DFT results

With r2SCAN, we obtain for Fr2CsHF2 (C2/m) a volume of 30 Å³/atom.
Calculations on P4Te3 (R-3m) with PET-OMAD-S (machine-learned potential) yield a volume of 21 Å³/atom.
Calculations on Hf2Sn (Cmmm) (+1% biaxial strain in the (100) plane) with PBEsol yield a volume of 21 Å³/atom.
Calculations on Ge4SSeTe2 (R3m) with rev-vdW-DF2 yield a volume of 26 Å³/atom.